Relaxed structures from a DFT study of these cases:
- bis(ethylcyclopentadienyl)ruthenium adsorbed on a full inhibitor layer of phenylphosphonic acid (bound by PhPO3H2 → PC6H6O3* + ½ H2; 1.9 per nm²) on bare Ru(0001)
- the reaction [C6H5O3P]H* + Ru(EtCp)2 → [C6H5O3P]Ru(EtCp)* + EtCpH (Ru(EtCp)2 = bis(ethylcyclopentadienyl)ruthenium) at a full inhibitor layer of phenylphosphonic acid (bound by PhPO3H2 → PC6H6O3* + ½ H2; 1.9 per nm²) on bare Ru(0001)
- the reaction Ru(EtCp)2 → C14H17Ru* + H* (by C-H scission; Ru(EtCp)2 = bis(ethylcyclopentadienyl)ruthenium) at a full inhibitor layer of phenylphosphonic acid (bound by PhPO3H2 → PC6H6O3* + ½ H2; 1.9 per nm²) on bare Ru(0001)
- bis(ethylcyclopentadienyl)ruthenium adsorbed on a full inhibitor layer of phenylphosphonic acid (bound by PhPO3H2 → PC6H6O3* + ½ H2; 1.9 per nm²), less one molecule per cell, on bare Ru(0001)
- the reaction Ru(EtCp)2 → C14H17Ru* + H* (by C-H scission; Ru(EtCp)2 = bis(ethylcyclopentadienyl)ruthenium) at a full inhibitor layer of phenylphosphonic acid (bound by PhPO3H2 → PC6H6O3* + ½ H2; 1.9 per nm²), less one molecule per cell, on bare Ru(0001)

They can include metastable forms and reference structures, such as a clean host or a free molecule. Learned potentials proposed many of the starting structures, and made any amorphous part.

A slab (C25H26O9P3Ru101), relaxed in r2SCAN+rVV10 with the first 50 atoms held:
164
Lattice="13.485 0 0 -6.7425 11.6784 0 0 0 30" pbc="T T F"
Ru 0 1.557 6
Ru 2.697 1.557 6
Ru 5.394 1.557 6
Ru 8.091 1.557 6
Ru 10.788 1.557 6
Ru -1.349 3.893 6
Ru 1.348 3.893 6
Ru 4.045 3.893 6
Ru 6.742 3.893 6
Ru 9.439 3.893 6
Ru -2.697 6.229 6
Ru 0 6.229 6
Ru 2.697 6.229 6
Ru 5.394 6.229 6
Ru 8.091 6.229 6
Ru -4.046 8.564 6
Ru -1.349 8.564 6
Ru 1.348 8.564 6
Ru 4.045 8.564 6
Ru 6.742 8.564 6
Ru -5.394 10.9 6
Ru -2.697 10.9 6
Ru 0 10.9 6
Ru 2.697 10.9 6
Ru 5.394 10.9 6
Ru 1.348 0.779 8.126
Ru 4.045 0.779 8.126
Ru 6.742 0.779 8.126
Ru 9.439 0.779 8.126
Ru 12.136 0.779 8.126
Ru 0 3.114 8.126
Ru 2.697 3.114 8.126
Ru 5.394 3.114 8.126
Ru 8.091 3.114 8.126
Ru 10.788 3.114 8.126
Ru -1.349 5.45 8.126
Ru 1.348 5.45 8.126
Ru 4.045 5.45 8.126
Ru 6.742 5.45 8.126
Ru 9.439 5.45 8.126
Ru -2.697 7.786 8.126
Ru 0 7.786 8.126
Ru 2.697 7.786 8.126
Ru 5.394 7.786 8.126
Ru 8.091 7.786 8.126
Ru -4.046 10.121 8.126
Ru -1.349 10.121 8.126
Ru 1.348 10.121 8.126
Ru 4.045 10.121 8.126
Ru 6.742 10.121 8.126
Ru 0 1.554 10.22
Ru 6.742 3.88 10.246
Ru 5.391 6.231 10.215
Ru 4.039 8.564 10.247
Ru -2.71 10.906 10.245
Ru 0.006 10.901 10.218
Ru 2.701 10.908 10.246
Ru 5.401 10.894 10.246
Ru 8.094 1.546 10.257
Ru 2.691 1.56 10.265
Ru 5.396 1.551 10.265
Ru 10.786 1.559 10.267
Ru -1.355 3.892 10.251
Ru 1.359 3.902 10.25
Ru 4.052 3.89 10.259
Ru 9.432 3.896 10.263
Ru -2.695 6.226 10.257
Ru 0.001 6.222 10.268
Ru 2.699 6.235 10.26
Ru 8.096 6.237 10.253
Ru -4.04 8.568 10.266
Ru -1.342 8.555 10.251
Ru 1.346 8.56 10.268
Ru 6.752 8.562 10.264
Ru -5.402 10.901 10.259
Ru 1.368 0.769 12.343
Ru 4.049 0.812 12.296
Ru 6.741 0.795 12.338
Ru 9.449 0.753 12.293
Ru 0.013 3.135 12.3
Ru 2.724 3.095 12.299
Ru 5.365 3.099 12.299
Ru 8.109 3.095 12.325
Ru 10.769 3.094 12.285
Ru -1.353 5.448 12.301
Ru 4.025 5.431 12.321
Ru 6.757 5.434 12.302
Ru 9.45 5.446 12.302
Ru 1.351 5.489 12.347
Ru -2.699 7.774 12.299
Ru 0.029 7.78 12.292
Ru 2.713 7.8 12.297
Ru 5.399 7.82 12.344
Ru 8.086 7.811 12.29
Ru -4.062 10.115 12.332
Ru -1.365 10.115 12.291
Ru 4.05 10.124 12.273
Ru 6.724 10.123 12.292
Ru 12.108 0.76 12.355
Ru 1.385 10.1 12.357
C 5.455 4.731 14.342
C -1.235 2.272 14.354
C 1.244 2.363 14.366
C -0.019 3.066 14.418
O -1.376 5.359 14.373
C 4.185 5.398 14.435
O 9.389 5.441 14.401
C 6.695 5.47 14.431
C 4.157 6.835 14.35
C 6.632 6.919 14.387
O -2.666 7.815 14.394
C -0.006 9.444 14.361
C -1.289 10.124 14.412
C -1.29 11.569 14.354
C 1.177 11.617 14.447
C 0.088 0.183 14.45
C 6.67 0.641 14.481
C 12.292 0.84 14.493
C 1.307 0.933 14.488
O 8.133 3.193 14.473
C 5.372 7.609 14.471
O -3.971 10.053 14.495
C 1.225 10.18 14.497
H 4.52 0.401 14.617
H 11.315 2.776 14.623
H 2.144 2.926 14.633
H 5.485 3.671 14.618
O 1.184 5.523 14.592
H 3.213 7.305 14.638
H 0.013 8.382 14.64
H 8.806 0.501 14.743
H 7.535 7.466 14.675
H 6.892 10.814 14.749
H 11.449 0.326 14.94
H 2.19 0.456 14.889
H 6.659 1.644 14.884
P 8.198 4.652 14.9
H 3.336 4.889 14.871
H 5.337 8.591 14.93
P -2.756 9.24 14.899
H 2.087 9.69 14.932
P -0.128 4.751 14.984
O 8.239 4.705 16.501
O -0.126 4.851 16.518
H 3.352 8.43 16.458
O -2.774 9.14 16.5
Ru 1.358 6.268 16.698
H 9.15 4.743 16.818
H 4.882 6.142 16.811
H -2.56 8.238 16.767
C 2.726 7.884 17.148
H 0.805 9.039 17.135
C 1.385 8.21 17.516
C 4.428 6.008 17.794
C 3.101 6.689 17.836
H 4.286 4.932 17.935
C 0.939 7.256 18.497
C 1.993 6.316 18.689
H 5.55 7.621 18.717
H 6.334 6.039 18.823
C 5.373 6.554 18.868
H -0.034 7.229 18.964
H 1.963 5.445 19.329
H 4.955 6.422 19.867

A slab (C26H30O6P2Ru101), relaxed in r2SCAN+rVV10 with the first 50 atoms held:
165
Lattice="13.485 0 0 -6.7425 11.6784 0 0 0 27.5" pbc="T T F"
Ru 0 1.557 6
Ru 2.697 1.557 6
Ru 5.394 1.557 6
Ru 8.091 1.557 6
Ru 10.788 1.557 6
Ru -1.349 3.893 6
Ru 1.348 3.893 6
Ru 4.045 3.893 6
Ru 6.742 3.893 6
Ru 9.439 3.893 6
Ru -2.697 6.229 6
Ru 0 6.229 6
Ru 2.697 6.229 6
Ru 5.394 6.229 6
Ru 8.091 6.229 6
Ru -4.046 8.564 6
Ru -1.349 8.564 6
Ru 1.348 8.564 6
Ru 4.045 8.564 6
Ru 6.742 8.564 6
Ru -5.394 10.9 6
Ru -2.697 10.9 6
Ru 0 10.9 6
Ru 2.697 10.9 6
Ru 5.394 10.9 6
Ru 1.348 0.779 8.126
Ru 4.045 0.779 8.126
Ru 6.742 0.779 8.126
Ru 9.439 0.779 8.126
Ru 12.136 0.779 8.126
Ru 0 3.114 8.126
Ru 2.697 3.114 8.126
Ru 5.394 3.114 8.126
Ru 8.091 3.114 8.126
Ru 10.788 3.114 8.126
Ru -1.349 5.45 8.126
Ru 1.348 5.45 8.126
Ru 4.045 5.45 8.126
Ru 6.742 5.45 8.126
Ru 9.439 5.45 8.126
Ru -2.697 7.786 8.126
Ru 0 7.786 8.126
Ru 2.697 7.786 8.126
Ru 5.394 7.786 8.126
Ru 8.091 7.786 8.126
Ru -4.046 10.121 8.126
Ru -1.349 10.121 8.126
Ru 1.348 10.121 8.126
Ru 4.045 10.121 8.126
Ru 6.742 10.121 8.126
Ru -0.003 1.55 10.22
Ru 8.094 1.544 10.245
Ru -1.356 3.892 10.246
Ru 1.365 3.897 10.242
Ru 6.731 3.886 10.232
Ru 8.087 6.231 10.25
Ru -2.71 10.906 10.243
Ru 0.01 10.904 10.217
Ru 2.693 10.906 10.237
Ru 5.394 1.549 10.263
Ru 2.697 1.568 10.262
Ru 10.782 1.555 10.263
Ru 4.052 3.912 10.28
Ru 9.436 3.892 10.251
Ru -2.703 6.23 10.253
Ru -0.004 6.222 10.263
Ru 2.719 6.223 10.272
Ru 5.401 6.228 10.251
Ru -4.044 8.564 10.276
Ru -1.346 8.553 10.25
Ru 1.343 8.56 10.263
Ru 4.034 8.558 10.251
Ru 6.742 8.561 10.266
Ru -5.396 10.898 10.255
Ru 5.397 10.899 10.253
Ru 1.374 0.773 12.342
Ru 4.054 0.814 12.294
Ru 9.432 0.783 12.311
Ru 12.108 0.764 12.344
Ru 0.01 3.124 12.287
Ru 2.745 3.109 12.3
Ru 5.391 3.116 12.3
Ru 8.092 3.141 12.278
Ru 10.732 3.096 12.284
Ru -1.389 5.439 12.312
Ru 6.833 5.374 12.321
Ru 9.417 5.412 12.279
Ru 1.334 5.471 12.304
Ru -2.699 7.77 12.318
Ru 0.019 7.778 12.288
Ru 2.716 7.804 12.29
Ru 8.051 7.767 12.321
Ru 5.38 7.906 12.337
Ru -4.047 10.12 12.331
Ru -1.352 10.12 12.274
Ru 4.06 10.089 12.281
Ru 6.723 10.105 12.296
Ru 6.752 0.821 12.359
Ru 1.385 10.096 12.374
Ru 4.074 5.451 12.502
H 3.189 5.187 14.047
C 1.255 2.413 14.35
Ru 5.836 6.421 14.34
C -1.208 11.631 14.347
C 8.001 0.012 14.437
C 0.231 0.17 14.428
C -1.215 2.175 14.379
C -0.048 3.033 14.412
O -1.492 5.29 14.447
H 9.477 5.444 14.415
O 1.082 5.457 14.389
O -2.62 7.871 14.441
C 0.094 9.506 14.383
C -1.196 10.18 14.395
C 6.745 0.71 14.497
C 12.391 0.749 14.481
C 1.4 0.989 14.479
H 8.51 8.088 14.45
O -3.887 10.108 14.471
C 1.312 10.252 14.517
H 4.599 0.451 14.617
H 11.315 2.628 14.648
H 2.11 3.039 14.619
H 8.895 0.568 14.73
H 0.111 8.451 14.675
H 7.107 10.811 14.725
C 3.883 5.725 14.845
H 2.92 7.773 14.817
H 11.589 0.176 14.933
H 2.313 0.567 14.876
H 6.704 1.7 14.933
H 4.305 2.955 14.869
P -0.157 4.742 14.895
P -2.654 9.319 14.9
H 8.015 3.491 15.007
C 7.726 7.564 14.995
H 2.183 9.786 14.962
H 6.186 9.165 15.348
C 9.023 5.345 15.424
C 3.13 6.875 15.391
C 7.849 6.245 15.551
C 6.553 8.173 15.553
H 9.649 3.296 15.664
C 8.738 3.89 15.731
C 4.511 3.378 15.871
H 5.604 3.484 15.885
C 3.885 4.729 15.957
H 9.829 5.728 16.062
C 6.747 6.056 16.425
C 5.97 7.247 16.445
O -0.1 4.841 16.487
O -2.599 9.325 16.501
H 8.331 3.761 16.737
C 2.778 6.62 16.679
H 4.561 1.435 16.838
H 0.802 5.075 16.761
H 2.993 2.249 16.939
H -3.228 8.706 16.89
C 4.075 2.405 16.958
H 6.541 5.171 17.005
C 3.239 5.291 17.025
H 5.061 7.394 17.002
H 2.253 7.293 17.346
H 4.335 2.78 17.951
H 3.122 4.831 18

A slab (C26H30O6P2Ru101), relaxed in r2SCAN+rVV10 with the first 50 atoms held:
165
Lattice="13.485 0 0 -6.7425 11.6784 0 0 0 27.5" pbc="T T F"
Ru 0 1.557 6
Ru 2.697 1.557 6
Ru 5.394 1.557 6
Ru 8.091 1.557 6
Ru 10.788 1.557 6
Ru -1.349 3.893 6
Ru 1.348 3.893 6
Ru 4.045 3.893 6
Ru 6.742 3.893 6
Ru 9.439 3.893 6
Ru -2.697 6.229 6
Ru 0 6.229 6
Ru 2.697 6.229 6
Ru 5.394 6.229 6
Ru 8.091 6.229 6
Ru -4.046 8.564 6
Ru -1.349 8.564 6
Ru 1.348 8.564 6
Ru 4.045 8.564 6
Ru 6.742 8.564 6
Ru -5.394 10.9 6
Ru -2.697 10.9 6
Ru 0 10.9 6
Ru 2.697 10.9 6
Ru 5.394 10.9 6
Ru 1.348 0.779 8.126
Ru 4.045 0.779 8.126
Ru 6.742 0.779 8.126
Ru 9.439 0.779 8.126
Ru 12.136 0.779 8.126
Ru 0 3.114 8.126
Ru 2.697 3.114 8.126
Ru 5.394 3.114 8.126
Ru 8.091 3.114 8.126
Ru 10.788 3.114 8.126
Ru -1.349 5.45 8.126
Ru 1.348 5.45 8.126
Ru 4.045 5.45 8.126
Ru 6.742 5.45 8.126
Ru 9.439 5.45 8.126
Ru -2.697 7.786 8.126
Ru 0 7.786 8.126
Ru 2.697 7.786 8.126
Ru 5.394 7.786 8.126
Ru 8.091 7.786 8.126
Ru -4.046 10.121 8.126
Ru -1.349 10.121 8.126
Ru 1.348 10.121 8.126
Ru 4.045 10.121 8.126
Ru 6.742 10.121 8.126
Ru 8.094 1.546 10.244
Ru -0.003 1.551 10.221
Ru -1.357 3.892 10.246
Ru 1.364 3.897 10.241
Ru 6.732 3.885 10.227
Ru -2.71 10.907 10.244
Ru 0.009 10.905 10.217
Ru 2.694 10.906 10.236
Ru 5.394 1.549 10.265
Ru 2.697 1.568 10.263
Ru 10.784 1.557 10.266
Ru 4.052 3.912 10.28
Ru 9.437 3.892 10.252
Ru -2.703 6.231 10.255
Ru -0.003 6.224 10.261
Ru 2.721 6.224 10.271
Ru 5.402 6.228 10.25
Ru 8.088 6.231 10.252
Ru -4.045 8.566 10.279
Ru -1.346 8.554 10.25
Ru 1.344 8.559 10.261
Ru 4.035 8.558 10.252
Ru 6.744 8.561 10.267
Ru -5.397 10.899 10.256
Ru 5.399 10.899 10.255
Ru 1.372 0.779 12.337
Ru 4.052 0.814 12.296
Ru 9.43 0.785 12.309
Ru 12.105 0.764 12.348
Ru 0.009 3.127 12.29
Ru 2.745 3.11 12.298
Ru 5.395 3.118 12.299
Ru 8.092 3.141 12.276
Ru 10.731 3.097 12.29
Ru -1.385 5.445 12.306
Ru 6.829 5.371 12.313
Ru 9.419 5.413 12.286
Ru 1.336 5.472 12.3
Ru -2.696 7.772 12.319
Ru 0.019 7.779 12.285
Ru 2.715 7.806 12.291
Ru 8.05 7.768 12.322
Ru 5.382 7.907 12.339
Ru -4.051 10.125 12.334
Ru -1.354 10.121 12.277
Ru 4.058 10.089 12.281
Ru 6.723 10.102 12.298
Ru 6.754 0.82 12.362
Ru 1.385 10.098 12.364
Ru 4.079 5.453 12.504
H 3.171 5.219 14.035
Ru 5.839 6.405 14.345
C 7.971 0.023 14.433
C 0.171 0.18 14.426
C -1.253 2.202 14.384
C 1.22 2.408 14.355
C -0.074 3.045 14.415
O -1.475 5.329 14.439
O 1.098 5.452 14.386
O -2.612 7.875 14.449
C 0.062 9.517 14.373
C -1.228 10.19 14.394
C -1.236 11.642 14.354
C 6.718 0.721 14.502
C 12.341 0.775 14.489
C 1.353 0.984 14.477
H 9.627 5.56 14.517
H 8.515 8.044 14.48
O -3.907 10.12 14.487
C 1.284 10.261 14.504
H 4.57 0.463 14.618
H 2.081 3.025 14.622
H 8.867 0.576 14.725
H 11.28 2.666 14.656
H 0.082 8.459 14.656
H 7.031 10.817 14.716
C 3.871 5.749 14.835
H 2.97 7.825 14.805
H 11.532 0.208 14.936
H 2.255 0.551 14.886
H 6.681 1.721 14.918
H 4.18 2.957 14.868
P -0.152 4.757 14.89
P -2.687 9.32 14.909
C 7.732 7.512 15.017
H 2.147 9.796 14.965
H 8.621 4.227 15.121
C 8.979 5.235 15.353
C 3.139 6.916 15.375
H 6.22 9.121 15.447
C 7.831 6.168 15.507
C 6.573 8.116 15.607
H 5.525 3.471 15.82
C 4.43 3.387 15.856
C 3.839 4.753 15.945
C 6.741 5.963 16.394
H 10.652 4.497 16.522
O -0.096 4.865 16.483
C 5.985 7.165 16.471
O -2.733 9.296 16.512
C 9.841 5.216 16.617
C 2.771 6.669 16.659
H 4.463 1.453 16.838
H 0.819 5.048 16.757
H -3.194 6.196 16.781
H 6.542 5.056 16.945
H -2.403 8.457 16.855
H 2.928 2.316 17
C 4.014 2.439 16.971
C 3.196 5.328 17.009
H 5.083 7.306 17.041
H 2.261 7.355 17.324
H 9.239 4.959 17.491
H 4.33 2.813 17.948
H 3.065 4.874 17.984

A slab (C26H30O6P2Ru101), relaxed in r2SCAN+rVV10 with the first 50 atoms held:
165
Lattice="13.485 0 0 -6.7425 11.6784 0 0 0 27.5" pbc="T T F"
Ru 0 1.557 6
Ru 2.697 1.557 6
Ru 5.394 1.557 6
Ru 8.091 1.557 6
Ru 10.788 1.557 6
Ru -1.349 3.893 6
Ru 1.348 3.893 6
Ru 4.045 3.893 6
Ru 6.742 3.893 6
Ru 9.439 3.893 6
Ru -2.697 6.229 6
Ru 0 6.229 6
Ru 2.697 6.229 6
Ru 5.394 6.229 6
Ru 8.091 6.229 6
Ru -4.046 8.564 6
Ru -1.349 8.564 6
Ru 1.348 8.564 6
Ru 4.045 8.564 6
Ru 6.742 8.564 6
Ru -5.394 10.9 6
Ru -2.697 10.9 6
Ru 0 10.9 6
Ru 2.697 10.9 6
Ru 5.394 10.9 6
Ru 1.348 0.779 8.126
Ru 4.045 0.779 8.126
Ru 6.742 0.779 8.126
Ru 9.439 0.779 8.126
Ru 12.136 0.779 8.126
Ru 0 3.114 8.126
Ru 2.697 3.114 8.126
Ru 5.394 3.114 8.126
Ru 8.091 3.114 8.126
Ru 10.788 3.114 8.126
Ru -1.349 5.45 8.126
Ru 1.348 5.45 8.126
Ru 4.045 5.45 8.126
Ru 6.742 5.45 8.126
Ru 9.439 5.45 8.126
Ru -2.697 7.786 8.126
Ru 0 7.786 8.126
Ru 2.697 7.786 8.126
Ru 5.394 7.786 8.126
Ru 8.091 7.786 8.126
Ru -4.046 10.121 8.126
Ru -1.349 10.121 8.126
Ru 1.348 10.121 8.126
Ru 4.045 10.121 8.126
Ru 6.742 10.121 8.126
Ru 8.094 1.546 10.242
Ru -0.002 1.55 10.219
Ru 2.696 1.559 10.244
Ru -1.354 3.889 10.24
Ru 6.729 3.883 10.219
Ru 9.435 3.896 10.247
Ru -2.703 6.232 10.249
Ru 5.396 6.226 10.239
Ru 8.089 6.235 10.246
Ru -2.707 10.905 10.24
Ru 0.012 10.906 10.219
Ru 2.692 10.904 10.232
Ru 5.394 1.548 10.262
Ru 10.779 1.557 10.262
Ru 1.366 3.899 10.252
Ru 4.052 3.907 10.269
Ru -0.001 6.225 10.262
Ru 2.723 6.222 10.298
Ru -4.04 8.565 10.276
Ru -1.345 8.553 10.252
Ru 1.348 8.554 10.275
Ru 4.028 8.557 10.251
Ru 6.747 8.564 10.263
Ru -5.394 10.901 10.251
Ru 5.398 10.898 10.252
Ru 1.373 0.782 12.336
Ru 4.056 0.82 12.294
Ru 9.424 0.785 12.306
Ru 12.099 0.768 12.346
Ru -0.003 3.118 12.285
Ru 2.76 3.083 12.311
Ru 5.396 3.139 12.295
Ru 10.731 3.099 12.278
Ru 8.092 3.15 12.275
Ru -1.4 5.434 12.299
Ru 6.843 5.38 12.314
Ru 9.415 5.421 12.278
Ru 1.297 5.475 12.348
Ru -2.695 7.773 12.321
Ru 0.009 7.775 12.289
Ru 8.052 7.771 12.316
Ru 5.408 7.924 12.316
Ru -4.045 10.123 12.327
Ru -1.35 10.127 12.27
Ru 4.061 10.11 12.273
Ru 6.73 10.115 12.293
Ru 6.754 0.834 12.373
Ru 2.709 7.791 12.356
Ru 1.372 10.107 12.36
Ru 4.117 5.488 12.57
H 2.781 4.616 13.25
C 5.495 0.004 14.35
Ru 5.961 6.487 14.322
H 3.415 8.332 14.323
C 0.197 0.137 14.411
C 7.955 0.122 14.435
C 12.196 2.114 14.375
C 1.173 2.399 14.384
C -0.136 2.998 14.41
O -1.622 5.224 14.418
O 0.939 5.467 14.421
O -2.592 7.892 14.441
C 0.099 9.585 14.386
C -1.204 10.229 14.394
C 12.349 0.693 14.483
C 6.686 0.786 14.513
C 1.35 0.98 14.482
H 9.451 5.518 14.509
O -3.886 10.117 14.465
C 1.302 10.357 14.498
H 4.547 0.483 14.613
H 11.232 2.546 14.648
C 3.932 6.139 14.567
H 8.502 8.167 14.581
H 8.838 0.694 14.732
H 2.009 3.036 14.664
H 0.144 8.532 14.679
H 7.094 10.776 14.695
C 3.159 7.37 14.796
H 11.557 0.098 14.924
H 2.266 0.57 14.885
H 6.618 1.786 14.926
P -0.284 4.707 14.891
P -2.646 9.341 14.897
H 3.928 3.31 14.962
H 2.177 9.917 14.959
H 7.969 3.567 15.056
C 7.728 7.639 15.126
H 6.15 9.218 15.433
C 9.003 5.399 15.514
C 7.83 6.305 15.648
C 6.522 8.228 15.636
H 9.606 3.339 15.698
C 3.604 5.268 15.705
C 8.7 3.939 15.785
C 4.111 3.876 15.89
H 5.206 3.895 15.943
C 2.497 7.262 16.005
H 9.807 5.752 16.171
O -0.267 4.79 16.488
C 6.684 6.09 16.465
C 5.894 7.272 16.46
H 1.899 8.027 16.485
O -2.596 9.344 16.498
C 2.789 5.98 16.566
H 8.297 3.787 16.789
H 0.595 5.133 16.771
H 4.94 7.393 16.949
H -3.204 8.699 16.88
H 2.455 3.065 17.045
H 6.461 5.191 17.017
H 3.939 2.116 17.139
C 3.545 3.133 17.091
H 2.466 5.645 17.548
H 3.805 3.633 18.028

A slab (C26H30O6P2Ru101), relaxed in r2SCAN+rVV10 with the first 50 atoms held:
165
Lattice="13.485 0 0 -6.7425 11.6784 0 0 0 27.5" pbc="T T F"
Ru 0 1.557 6
Ru 2.697 1.557 6
Ru 5.394 1.557 6
Ru 8.091 1.557 6
Ru 10.788 1.557 6
Ru -1.349 3.893 6
Ru 1.348 3.893 6
Ru 4.045 3.893 6
Ru 6.742 3.893 6
Ru 9.439 3.893 6
Ru -2.697 6.229 6
Ru 0 6.229 6
Ru 2.697 6.229 6
Ru 5.394 6.229 6
Ru 8.091 6.229 6
Ru -4.046 8.564 6
Ru -1.349 8.564 6
Ru 1.348 8.564 6
Ru 4.045 8.564 6
Ru 6.742 8.564 6
Ru -5.394 10.9 6
Ru -2.697 10.9 6
Ru 0 10.9 6
Ru 2.697 10.9 6
Ru 5.394 10.9 6
Ru 1.348 0.779 8.126
Ru 4.045 0.779 8.126
Ru 6.742 0.779 8.126
Ru 9.439 0.779 8.126
Ru 12.136 0.779 8.126
Ru 0 3.114 8.126
Ru 2.697 3.114 8.126
Ru 5.394 3.114 8.126
Ru 8.091 3.114 8.126
Ru 10.788 3.114 8.126
Ru -1.349 5.45 8.126
Ru 1.348 5.45 8.126
Ru 4.045 5.45 8.126
Ru 6.742 5.45 8.126
Ru 9.439 5.45 8.126
Ru -2.697 7.786 8.126
Ru 0 7.786 8.126
Ru 2.697 7.786 8.126
Ru 5.394 7.786 8.126
Ru 8.091 7.786 8.126
Ru -4.046 10.121 8.126
Ru -1.349 10.121 8.126
Ru 1.348 10.121 8.126
Ru 4.045 10.121 8.126
Ru 6.742 10.121 8.126
Ru -0.004 1.546 10.22
Ru 8.093 1.546 10.243
Ru -1.358 3.891 10.239
Ru 1.362 3.904 10.241
Ru 6.736 3.885 10.209
Ru 9.435 3.894 10.247
Ru -2.704 6.231 10.248
Ru 5.396 6.225 10.243
Ru 8.09 6.234 10.242
Ru -2.707 10.904 10.24
Ru 0.01 10.905 10.219
Ru 2.692 10.902 10.232
Ru 5.396 1.545 10.267
Ru 2.695 1.563 10.266
Ru 10.781 1.556 10.263
Ru 4.055 3.91 10.272
Ru 0.002 6.223 10.267
Ru 2.724 6.221 10.287
Ru -4.041 8.566 10.275
Ru -1.347 8.553 10.253
Ru 1.345 8.554 10.273
Ru 4.03 8.56 10.25
Ru 6.748 8.565 10.264
Ru -5.396 10.901 10.251
Ru 5.397 10.898 10.254
Ru 1.363 0.768 12.342
Ru 4.049 0.796 12.307
Ru 9.424 0.781 12.303
Ru 0.003 3.116 12.275
Ru 2.732 3.148 12.309
Ru 5.412 3.145 12.305
Ru 8.085 3.148 12.274
Ru 10.734 3.096 12.281
Ru -1.402 5.436 12.298
Ru 6.832 5.384 12.31
Ru 9.413 5.415 12.276
Ru 1.333 5.454 12.323
Ru -2.698 7.769 12.316
Ru 0.006 7.777 12.29
Ru 8.052 7.766 12.314
Ru 5.407 7.908 12.31
Ru -4.046 10.124 12.33
Ru -1.352 10.124 12.278
Ru 4.064 10.108 12.274
Ru 6.723 10.109 12.292
Ru 6.769 0.821 12.37
Ru 12.097 0.767 12.353
Ru 2.704 7.776 12.35
Ru 1.371 10.103 12.354
Ru 4.06 5.464 12.523
H 4.071 2.363 13.343
Ru 5.899 6.432 14.308
H 3.44 8.289 14.252
C 0.195 0.133 14.434
C 7.958 0.075 14.434
C 12.186 2.107 14.379
C 1.165 2.392 14.36
C -0.144 2.987 14.402
O -1.574 5.259 14.416
O 1.004 5.398 14.379
O -2.616 7.859 14.435
C 0.103 9.536 14.376
C -1.2 10.183 14.407
C -1.244 11.629 14.381
C 6.689 0.738 14.513
C 12.347 0.686 14.494
C 1.347 0.976 14.483
H 9.431 5.507 14.513
C 3.855 6.076 14.544
H 8.455 8.137 14.541
O -3.882 10.101 14.474
C 1.305 10.312 14.491
H 2 3.043 14.614
H 4.554 0.421 14.658
H 8.842 0.647 14.726
H 11.225 2.538 14.659
C 3.124 7.341 14.73
H 0.152 8.482 14.662
H 7.092 10.775 14.724
H 11.553 0.088 14.929
H 2.269 0.572 14.878
H 6.621 1.739 14.923
P -0.246 4.699 14.874
P -2.654 9.304 14.902
H 2.187 9.871 14.937
H 7.94 3.553 15.023
H 3.865 3.282 15.111
C 7.676 7.607 15.083
H 6.089 9.182 15.365
C 8.965 5.382 15.509
C 7.79 6.287 15.631
C 6.465 8.197 15.584
H 9.567 3.321 15.69
C 3.524 5.277 15.728
C 8.659 3.92 15.766
C 2.465 7.307 15.949
C 4.003 3.89 16.011
H 5.093 3.899 16.131
H 9.757 5.731 16.184
C 5.851 7.256 16.438
H 1.894 8.109 16.4
O -0.204 4.8 16.467
C 6.648 6.08 16.458
O -2.611 9.284 16.503
C 2.731 6.049 16.563
H 0.664 5.154 16.728
H 8.24 3.762 16.763
H 4.9 7.382 16.931
H -3.105 8.539 16.865
H 6.437 5.192 17.032
H 2.27 3.153 17.1
C 3.356 3.215 17.212
H 3.734 2.198 17.334
H 2.418 5.772 17.565
H 3.562 3.757 18.138
